DFT results

tetragonal Hf$_2$TiNbN in P4/mmm, No. 123 / DFT-r2SCAN / ΔE$_f$: -0.8 eV per atom